{"formula": "In₂AlP₂As", "sg": "#8", "xc": "HSE06 hybrid DFT", "lattice parameter a [Å]": 13.64, "b-axis length [Å]": 4.108, "length of lattice vector c [Å]": 5.819}